DFT results

HSE06+D3(BJ) run on trigonal ZrTiSe2Te2 [P3m1] finished: DOS within ~0.4 eV of E_F = 0.202 states/eV per atom
HSE12 run on monoclinic potassium hexafluoroarsenate(V) (KAsF6) [C2/m], (001) surface plane, slab thickness = 8.4 Å finished: IP = 12.2 eV
PBEsol+DMFT run on CrIrCo2 [Cmcm], (001) surface, 8.0 Å film finished: maximum dynamically screened moment of a d shell in the paramagnetic state = 1.429 μ_B, largest instantaneous d-shell moment m_inst = 2.589 μ_B, quasiparticle mass renormalization = 1.816
HSE run on orthorhombic Ti2V4Pd3 [Fmm2] finished: DOS within ~0.4 eV of E_F = 0.883 states/eV per atom
MACE-MPA-0 (machine-learned potential) run on gittinsite (CaZrSi2O7) finished: VRH shear modulus G = 59.57 GPa, Young's modulus (Voigt–Reuss–Hill average) = 155.0 GPa, ν_VRH = 0.301, polycrystalline longitudinal sound velocity = 7.727 km s⁻¹, aggregate shear-wave velocity V_S = 4.121 km s⁻¹, Debye temperature Θ_D from the average sound velocity = 584.6 K
r2SCAN+SOC run on orthorhombic Ba5Ga2Sb [Fmmm], neutral antimony-site vacancy, 32-atom supercell, elemental reference states (remark: doubtful: it includes the strain energy of another functional's geometry) finished: E_form = 3.7 eV
GGA-PBEsol run on hexagonal HfZrAsP [P63mc], niobium-on-zirconium substitution, on 1 of 8 sublattice sites finished: substitution energy = 1.3 eV
HISS run on Tl3In2I5 [C2/m], (100) surface, 14.0 Å film (remark: doubtful: the cells may differ in a second way, such as a distortion that only some of them made, so their differences needn't come from the stated change) finished: calculated E_g = 2.8 eV